First-principles data

amorphous Si44N62H26 (a model of SiN:H at 20 at.% H concentration), reaction Si-H + HF → Si-F + H2 of one molecule with one Si-H bond, cleavage of one 1.49 Å bond chosen for a low-lying product, between an attacked Si bonded to 1 H and 3 N and a leaving H bonded to 1 Si by rev-vdW-DF2 on r2SCAN+rVV10 geometries (remark: the same calculation in r2SCAN+rVV10 missed its lab check on reaction energies; the glass is a bond-switching model) → reaction energy (from the free gas and the empty glass, with the by-product removed to the gas, negative if favourable) -1.56 eV
bare a-Al2O3, reaction MoF6 → MoF5* + F*, supercell area of 1.11 nm² by r2SCAN+rVV10 (remark: not checked against measurements; one patch of a glass that a learned potential made) → reaction energy (from the separated reactants to the adsorbed products) -2.58 eV